{"compound": "TiN: the TiN(001) surface with 3 Al added and 1 N removed, structure 2ec6b6", "method": "PBEsol", "total energy change from the initial state [eV]": 0.00}
{"compound": "Ru: the Ru(0001) surface with 1 C and 3 O added, structure 33672b", "method": "PBEsol", "total energy change from the initial state [eV]": -0.43}
{"compound": "HfO2: monoclinic HfO2 with 2 C and 2 F added, and 2 O removed, structure 67fd87", "method": "PBEsol", "total energy change from the initial state [eV]": -1.07}
{"compound": "AlN: AlN with 1 O and 2 Si added, and 2 Al removed, in charge state −2, structure 2a1ff3", "method": "PBEsol", "total energy change from the initial state [eV]": -0.42}
{"compound": "Si: the Si(001) surface with 3 F added, structure 4ed240", "method": "PBEsol", "total energy change from the initial state [eV]": -1.38}
{"compound": "SiO2: α-quartz with 1 O and 1 P added, and 1 Si removed, in charge state +1, structure bba0a6", "method": "PBEsol", "total energy change from the initial state [eV]": -0.23}
{"compound": "InP: the InP(110) surface with 2 O, 1 Si and 2 H added, structure f26835", "method": "r2SCAN", "total energy change from the initial state [eV]": -0.80}
{"compound": "ZrO2: monoclinic ZrO2 with 2 Cl and 1 F added, and 2 O removed, in charge state +1, structure 3c6076", "method": "r2SCAN", "total energy change from the initial state [eV]": -2.17}
{"compound": "GaAs: GaAs with 1 As, 1 Zn and 1 H added, and 2 Ga removed, in charge state −2, structure 855c45", "method": "r2SCAN", "total energy change from the initial state [eV]": -3.69}
{"compound": "Ge: germanium with 3 O added, structure 2ed57c", "method": "PBEsol", "total energy change from the initial state [eV]": 0.00}
{"compound": "SiC: 4H-SiC with 3 O added, structure acf5cb", "method": "PBEsol", "total energy change from the initial state [eV]": -1.25}
{"compound": "Al2O3: α-Al2O3 with 2 N added and 1 O removed, in charge state −2, structure 3e5bd8", "method": "r2SCAN", "total energy change from the initial state [eV]": -0.05}
{"compound": "MgO: MgO with 1 C and 2 O added, and 2 Mg removed, in charge state −2, structure 098f66", "method": "PBEsol", "total energy change from the initial state [eV]": 0.51}
{"compound": "MoS2: monolayer MoS2 with 2 O and 2 H added, and 2 S removed, structure de0bed", "method": "PBEsol", "total energy change from the initial state [eV]": -0.89}
{"compound": "MoSe2: monolayer MoSe2 with 1 Mo, 1 Ti and 1 H added, structure b09f53", "method": "PBEsol", "total energy change from the initial state [eV]": -1.58}
{"compound": "C: diamond with 1 N, 2 Si and 1 H added, and 4 C removed, in charge state −1, structure 8fb213", "method": "PBEsol", "total energy change from the initial state [eV]": -0.11}
{"compound": "InAs: the InAs(110) surface with 1 O and 2 S added, structure 5fd462", "method": "PBEsol", "total energy change from the initial state [eV]": 0.10}
{"compound": "WS2: monolayer WS2 with 3 S removed, structure 33bc45", "method": "PBEsol", "total energy change from the initial state [eV]": 0.04}
{"compound": "Cu: the Cu(100) surface with 2 Cu and 1 Si added, structure d6f9d0", "method": "PBEsol", "total energy change from the initial state [eV]": -0.48}
{"compound": "GaN: GaN with 4 H added, structure 1c67e2", "method": "PBEsol", "total energy change from the initial state [eV]": -1.65}